At the r2SCAN ΔSCF on r2SCAN+rVV10 geometries level, a C atom (bonded to H and 2 N) of intact adsorbed imidazole on amorphous SiO2 bearing 4.1 fluorine atoms per square nanometer (at a coverage of 0.69/nm²) (remark: not checked against measurements; one small patch, and a learned potential made the glass; the surface is metastable, as it has a lower form) shows a core-level C 1s binding-energy shift (relative to C bonded to H and 2 N in gaseous imidazole) of 1.43 eV, an initial-state part of the C 1s shift (relative to C bonded to H and 2 N in gaseous imidazole) of 2.49 eV and a final-state (screening) part of the C 1s shift (relative to C bonded to H and 2 N in gaseous imidazole) of -1.06 eV.